[PBEsol] PdTaHg (P4/nmm, no. 129), cell parameters taken from HgHfPd: average DOS within approximately ±0.2 eV of the Fermi level = 0.741 states/eV per atom